At the TASK level, a vacancy on a Se site near the interface of amorphous Al2O3 on monolayer WSe2 (1.5 Å into the monolayer WSe2 from interface 2, at a site bonded to 3 W) (remark: one site in one model; shallow levels aren't counted) shows a lowest-energy charge state when the Fermi level lies at the monolayer WSe2 valence-band edge of 0.00 e and a ground-state defect charge q with ε_F at the monolayer WSe2 conduction-band minimum of -1 e.